First-principles data

When an N vacancy near the interface of HfO2 on GaN(0001) (1.5 Å into the GaN from interface 1, the Ga face, (0001), of GaN against HfO2) is calculated with HISS (remark: one site in one model; one charge is only metastable; the same calculation in HSE06 missed its lab check), the trap energy ET − EV for the -1/-2 transition, with respect to the GaN valence band is 4.35 eV, the trap energy ET − EV for the -1/-3 transition, with respect to the GaN valence band is 4.36 eV and the trap energy ET − EV for the -2/-3 transition, with respect to the GaN valence band is 4.38 eV.

We ran TASK on an N vacancy with added 2 H near the interface of Al2O3 on GaN(0001) (6.2 Å into the GaN from interface 2, the N face, (000-1), of GaN against Al2O3) (remark: one site in one model; a metastable level in HSE06; the same calculation in HSE06 missed its lab check) and found that its trap energy ET − EV for the +1/0 transition, with respect to the GaN valence band is 3.09 eV and its trap energy ET − EV for the 0/-1 transition, with respect to the GaN valence band is 2.55 eV.

We ran r2SCAN meta-GGA on a N_3≡Ge configuration, Ge substituting for the dangling-bond Ga, near the interface of Si3N4 on the polar GaN faces (Si3N4/GaN interface 1, gallium-polar (0001) orientation of the GaN, 0.6 Å into the GaN) (remark: one site in one model; the same calculation in HSE06 missed its lab check) and found that its trap energy ET − EV for the +2/+1 transition, with respect to the GaN valence band is 0.35 eV and its trap energy ET − EV for the +1/0 transition, with respect to the GaN valence band is 0.86 eV.

We ran r2SCAN meta-GGA on an O vacancy with added 2 H near the interface of Al2SiO5 on GaN(0001) (0.8 Å into the amorphous Al2SiO5 from interface 1, the Ga face, (0001), of GaN against Al2SiO5) (remark: one site in one model; a metastable level in HSE06; the passivant doesn't stay bonded at the defect; its depth differs with its charge; the same calculation in HSE06 missed its lab check) and found that its trap energy ET − EV for the +4/+3 transition, with respect to the GaN valence band is 1.52 eV.